Simulation summary

According to PET-OMat-S (machine-learned potential), HfPt2Si2 (space group I4/mmm) has a frequency of the lowest Γ-point optical mode (negative values denote imaginary frequencies) of 14.84 cm^-1. At the PET-OMat-S (machine-learned potential) level, WNbC2 (space group R3m) shows a frequency of the lowest Γ-point optical mode (negative values denote imaginary frequencies) of 144.3 cm^-1. At the r2SCAN meta-GGA level, AgGeP (space group R3m) shows a frequency of the lowest Γ-point optical mode (negative values denote imaginary frequencies) of 70.89 cm^-1. At the GGA-PBEsol level, LiAgSc2Te4 (space group I-4) shows a frequency of the lowest Γ-point optical mode (negative values denote imaginary frequencies) of 28.12 cm^-1, a one-third of the trace of the high-frequency dielectric tensor of 7.373, a long-wavelength refractive index n_∞ averaged over polarisation directions of 2.715 and an extraordinary minus ordinary refractive index of -0.020. At the HSE06 hybrid DFT level, YCuSe2 (space group P3m1) shows a frequency of the lowest Γ-point optical mode (negative values denote imaginary frequencies) of 76.30 cm^-1. At the r2SCAN meta-GGA level, B11 TiAu (+1.12% shear strain between [110] and [001]) shows a frequency of the lowest Γ-point optical mode (negative values denote imaginary frequencies) of 100.0 cm^-1. According to r2SCAN meta-GGA, Cs2KInCl6 (space group R-3) has a frequency of the lowest Γ-point optical mode (negative values denote imaginary frequencies) of 15.90 cm^-1, a one-third of the trace of the high-frequency dielectric tensor of 2.593, a long-wavelength refractive index n_∞ averaged over polarisation directions of 1.610 and an extraordinary minus ordinary refractive index of 0.001. At the GGA-PBEsol level, MgZnSn2As4 (space group Pc) (on the lattice of MgZnGe2As4) shows a frequency of the lowest Γ-point optical mode (negative values denote imaginary frequencies) of 18.85 cm^-1. At the HSE12s level, CrAlCl6 (space group R-3) shows a frequency of the lowest Γ-point optical mode (negative values denote imaginary frequencies) of 123.2 cm^-1. At the GGA-PBEsol level, Ga4NP3 (space group R3m) shows a frequency of the lowest Γ-point optical mode (negative values denote imaginary frequencies) of 63.52 cm^-1. According to r2SCAN meta-GGA, YPdGa6 (space group P4/mmm) has a frequency of the lowest Γ-point optical mode (negative values denote imaginary frequencies) of 32.81 cm^-1. According to r2SCAN meta-GGA, HfTa2N (space group P4/nmm) (at 6 GPa) has a frequency of the lowest Γ-point optical mode (negative values denote imaginary frequencies) of 75.55 cm^-1.